Simulation summary

Within r2SCAN meta-GGA, the calcium gallate(110) surface in Pna21, orthorhombic is found to have a γ_surf of 0.95 J/m2. Within r²SCAN+rVV10, the (011) surface of NF3 in P-1 is found to have a γ_surf of 0.09 J/m2. Within r2SCAN meta-GGA, the (110) surface of Ti2Co2SnSe in P-4m2 (no spin) is found to have a γ_surf of 1.96 J/m2. Within r2SCAN meta-GGA, the (11-20) surface of SnGeSe2 in R3m is found to have a γ_surf of 0.32 J/m2.